Simulation summary

Q: What does HSE give for a Mo atom occupying a W lattice site (MoW) in WCrMn4 (F-43m) (1 out of 4)?
A: The substitutional energy is 0.09 eV.

Task: estimate the HSE result for CsRbBi2H2 (P1) (remark: doubtful: it includes the strain energy of another functional's geometry).
Answer: CsBiH–RbBiH mixing energy (C2/m endmembers as reference) 2.906 meV atom⁻¹

Task: estimate the HSE06+D3(BJ) result for a free-standing 2D crystal of HfPtSe3Te (C2/m) (1 layer thick) (remark: doubtful).
Answer: calculated band gap 0.44 eV

Task: estimate the r2SCAN+D3(BJ) result for Hf3Zr2S6Se4 (Cm).
Answer: V/N 23.7 A^3/atom